Task: estimate the GGA-PBEsol result for orthorhombic ordered W$_{0.25}$Mo$_{0.75}$C (Pmn2$_{1}$, No. 31) (remark: without LO-TO splitting).
Answer: highest phonon wavenumber at q = 0 (without LO–TO splitting) 740 cm⁻¹